Calculated properties

compound	case	theory	remark	stable charge across the gap of β-Ga2O3 [e]
missing O atom near the interface of noncrystalline Al2O3 with the β-Ga2O3(-201) surface	1.0 Å into the amorphous Al2O3 from interface 2, at a site bonded to 3 Al	HSE06 hybrid DFT	one site in one model; shallow levels aren't counted; a lower structure may be missing	2